crystal; symmetry; system; functional; remark; result; expt.
strontium hafnate; Cmcm, #63; -1.5% (010) biaxial strain; HSE06 hybrid DFT; -; calculated band gap Eg 5.74 eV; unstrained SrHfO3 (cubic perovskite, Pm-3m): band gap = 6.1 eV
Rb₂CdF₂Cl₂; I4/mmm, #139; at 1.5 GPa; GGA-PBEsol; -; cell volume per atom 22.3 Å3/atom; -
Hf₂ZrIr₆Pt₃; C2/m, #12; -1.5% (001) biaxial strain; r2SCAN meta-GGA; -; "density of states within about 0.4 eV of the Fermi energy 0.453 states/eV per atom; elastic strain energy 14.44 meV per atom; average in-plane stress (tensile positive) -10.29 GPa"; -
Ta₂Mo₃N₅; P6̄m2, #187; -; DFT-LDA; -; density of states within about 0.2 eV of the Fermi energy 0.425 states/eV per atom; -
YInSe₂; R3m, #160; -; HSE06 hybrid DFT; -; calculated smallest direct gap 2.336 eV; -
VNi; P4/nmm, #129; -; HSE03; -; "density of states within about 0.4 eV of the Fermi energy 0.659 states/eV per atom; maximum zone-centre vibrational frequency of the computational cell 331.0 cm^-1"; -
SrTiSi₂O₇; Cmcm, #63; +1.5% uniaxial deformation along [001]; evGW0@r2SCAN; -; calculated band gap Eg 7.58 eV; -
MgBeHg₂Te₄; I4̄2m, #121; -; GGA-PBEsol; -; "harmonic mean of the directional hole effective masses 0.145 m0; VRH shear modulus G 17.07 GPa; isotropic Young's modulus in the Voigt–Reuss–Hill (VRH) scheme 45.35 GPa; elastic modulus C11 61.16 GPa; elastic modulus C12 37.93 GPa"; -
indium(I) selenide; R3̄m, #166; lattice parameters set to In₂S values; PET-MAD-S 1.6 (machine-learned potential); without LO-TO splitting; highest phonon wavenumber at q = 0 (without LO–TO splitting) 150 cm^-1; -
Mg₃Te₂S; Cc, #9; +1.5% (001) biaxial strain; GGA-PBEsol; -; ε(0) 8.1; -
germanium disulfide; Cmc2₁, #36; -; HSE06 hybrid DFT; -; calculated band gap Eg 1.29 eV; GeS2 (phase not stated): band gap = 3.4 eV
Rb₂Cd₂F₄BrCl; I4mm, #107; -; r2SCAN meta-GGA; -; conduction-band effective mass 0.44 m0; -